Sn₁₃Ba₃ (Amm2) was studied in DFT-r2SCAN, where its calculated band gap with SOC equals 0.00 eV.
Within r2SCAN+rVV10, AuAg₂GeSe₄ (I-4) is found to have a calculated band gap with SOC of 0.00 eV.
AlHf₂B₆ (P6/mmm) was studied in DFT-r2SCAN, where its calculated band gap with SOC equals 0.00 eV.
Cr3Ir5 (Cmmm) was studied in DFT-r2SCAN, where its calculated band gap with SOC equals 0.00 eV.